formula	symmetry	case	functional	d_min(F–Zr), q = +3 [Å]
tetragonal ZrO2	P42/nmc, tetragonal	F interstitial (F_i)	r2SCAN	2.08